CFe₂Pr₂Si₂ (space group C2/m) by DFT-r2SCAN => net moment without 4f moments 0.00 μB per formula unit
Rb2Tm2NpSe6 (space group C2/m) by r²SCAN+rVV10 => net moment without 4f moments 0.00 μB per formula unit
ClCuErO₆Te₂ (space group P2₁/c) by DFT-r2SCAN => net moment without 4f moments 0.00 μB per formula unit
PrFe2Ga8 (space group Pbam) by DFT-r2SCAN => net moment without 4f moments 0.00 μB per formula unit
Fe₂Ge₂Ho (space group I4/mmm) by DFT-r2SCAN => net moment without 4f moments 5.27 μB per formula unit, magnetisation without 4f moments 0.75 T, spin polarisation at Fermi level percent without 4f moments -4
double perovskite Ba₂DyO₆Re by DFT-r2SCAN => net moment without 4f moments 0.00 μB per formula unit
NaNd₂O₆Ru (space group P2₁/c) by DFT-r2SCAN => net moment without 4f moments 0.00 μB per formula unit
Nd2Sb (space group I4/mmm) by r²SCAN+rVV10 => net moment without 4f moments 0.73 μB per formula unit, magnetisation without 4f moments 0.093 T, spin polarisation at Fermi level percent without 4f moments -33